Computed values

compound	case	theory	remark	onset of the O K-edge absorption (where the cross-section reaches 0.25 Mb) [eV]	centroid of the O K-edge absorption (over 528 to 548 eV) [eV]	peak energy of the O K-edge absorption (1st of 2 peaks) [eV]	peak energy of the O K-edge absorption (2nd of 2 peaks) [eV]
amorphous In-Ga oxide (In:Ga = 3:1)	mean spectrum of 8 random O atoms, defect-free, quenched sample 5, 1 eV broadening, energy scale calibrated to ZnO's measured peak	r²SCAN with half a core hole	such values missed their lab check; a learned potential made the glass	531.69	538.57	534.0	537.0